Simulation summary

SrEu4Mg (P4/mmm) by r2SCAN meta-GGA => stiffness matrix element C44 14.20 GPa, largest single-site spin moment (m_max) 7.510 Bohr magnetons, Voigt-Reuss-Hill Poisson ratio ν_VRH 0.261, longitudinal wave speed cL in a polycrystal 2.388 km s⁻¹, transverse acoustic velocity vT in polycrystalline form 1.358 km s⁻¹, Debye temperature derived from elastic moduli 129.8 K